Computed values

Calculations on the BiPTi$_2$(11$\bar{2}$0) surface (space group P6$_3$/mmc, hexagonal) (7.3 Å slab) with DFT-HSE06 yield a work function of 4.3 eV.
Calculations on the InNb$_8$(100) surface (space group I4/mmm, tetragonal) (9.8 Å slab) with DFT-HSE06 yield a work function of 3.9 eV.
Calculations on a sheet of Ag2CrBr6 (space group R-3) (2 layers) with rev-vdW-DF2 yield a work function of 6.4 eV.
With DFT-PBEsol, we obtain for the HfN$_2$V$_2$W(110) surface (space group P4mm, tetragonal) (8.7 Å slab) a work function of 3.8 eV.
Calculations on the Al$_2$FeRh$_3$(101) surface (space group P4/mmm, tetragonal) (5.6 Å slab) with DFT-HSE06 yield a work function of 4.1 eV.
With DFT-PBEsol, we obtain for the (101) surface of Ag9Cu (space group P4/m) (10.1 Å film) (remark: doubtful: the cell, or its vacuum, may be too small for this result) a work function of 4.2 eV.
With BLYP, we obtain for the AgBiSr(11$\bar{2}$0) surface (space group R$\bar{3}$m, rhombohedral) (10.0 Å slab) a work function of 2.9 eV.
Calculations on the AlCuFe(100) surface (space group P4/nmm, tetragonal) (7.3 Å slab) with DFT-PBEsol yield a work function of 4.1 eV.
Calculations on the Cu$_5$Rh(10$\bar{1}$0) surface (space group R32, rhombohedral) (7.6 Å slab) with HSE12 yield a work function of 4.4 eV.
Calculations on the (100) surface of TiIn2 (space group Cmmm) (8.5 Å film) with DFT-HSE06 yield a work function of 4.3 eV.
Calculations on the As$_2$Ta(100) surface (space group I4/mmm, tetragonal) (10.2 Å slab) with DFT-r2SCAN yield a work function of 4.4 eV.
With DFT (LDA), we obtain for the Ag$_7$Al$_3$(110) surface (space group Pmm2, orthorhombic) (4.7 Å slab) a work function of 4.6 eV.
With DFT-PBEsol, we obtain for the La$_2$Ni$_3$Si$_2$(001) surface (space group C2/m, monoclinic) (11.9 Å slab) a work function of 3.8 eV.
With DFT-r2SCAN, we obtain for the (11-20) surface of V2CGe (space group R3m) (7.4 Å film) a work function of 4.1 eV.
Calculations on the Mn$_2$PuSi$_2$(100) surface (space group I4/mmm, tetragonal) (5.7 Å slab) with DFT-PBEsol (remark: doubtful) yield a work function of 3.7 eV.
With DFT-r2SCAN, we obtain for the Pd$_5$Sn(10$\bar{1}$0) surface (space group R32, rhombohedral) (6.9 Å slab) a work function of 4.7 eV.
With DFT-PBEsol, we obtain for the Pd$_2$PtSn$_3$Y$_3$(10$\bar{1}$0) surface (space group P$\bar{6}$2m, hexagonal) (12.9 Å slab) a work function of 3.3 eV.
With DFT-HSE06, we obtain for the CaMg$_3$(10$\bar{1}$1) surface (space group P6$_3$/mmc, hexagonal) (7.9 Å slab) a work function of 3.4 eV.
Calculations on the MoNb$_2$Ti(110) surface (space group F$\bar{4}$3m, cubic) (6.8 Å slab) with DFT-PBEsol yield a work function of 4.7 eV.
With SOGGA, we obtain for the AuSe$_5$Y$_6$(010) surface (space group C2/m, monoclinic) (12.1 Å slab) a work function of 2.8 eV.
With DFT-PBEsol, we obtain for the GdMg$_3$(110) surface (space group Fm$\bar{3}$m, cubic) (5.1 Å slab) (remark: not the ground state) a work function of 3.4 eV.
Calculations on the CHfN$_2$Zr$_2$(110) surface (space group I4/mmm, tetragonal) (11.4 Å slab) with DFT (LDA) yield a work function of 2.9 eV.
With MS-PBEl, we obtain for the marcasite-type NiSe$_2$(100) surface (space group Pnnm, orthorhombic) (12.1 Å slab) a work function of 4.9 eV.
Calculations on the (101) surface of ZrRh5Al4 (space group P4/mmm) (8.7 Å film) with DFT-PBEsol yield a work function of 4.0 eV.
With r2SCAN+rVV10+SOC, we obtain for the Ge$_7$Ta$_{10}$(10$\bar{1}$0) surface (space group P$\bar{3}$1m, trigonal) (13.4 Å slab) a work function of 4.8 eV.
Calculations on the (110) surface of Nb2RhCo (space group P4/mmm) (4.0 Å film) with r2SCAN+rVV10 yield a work function of 4.2 eV.
Calculations on the (010) surface of PtAg (space group Pmmn) (11.8 Å film) with DFT (LDA) (remark: doubtful: the cells may differ in a second way, such as a distortion that only some of them made, so their differences needn't come from the stated change) yield a work function of 5.5 eV.
With SG4, we obtain for a 2D sheet of MoS$_2$Se$_2$Ta (space group Pmc2$_1$, orthorhombic) (4 ML) (remark: doubtful) a work function of 5.6 eV.
With rev-vdW-DF2, we obtain for the ordered SrMg$_{0.5}$Zn$_{0.5}$(110) surface (space group P4/mmm, tetragonal) (5.5 Å slab) a work function of 2.6 eV.
With DFT-PBEsol, we obtain for the Co$_4$RhTi$_5$(101) surface (space group P4/mmm, tetragonal) (11.5 Å slab) a work function of 4.1 eV.
Calculations on the GeNi$_2$Zn$_2$(10$\bar{1}$0) surface (space group P$\bar{3}$m1, trigonal) (13.6 Å slab) with DFT-r2SCAN yield a work function of 4.4 eV.
Calculations on the (11-20) surface of Cs2TcF6 (space group P-3m1) (6.2 Å film) with DFT-HSE06 yield a work function of 4.2 eV.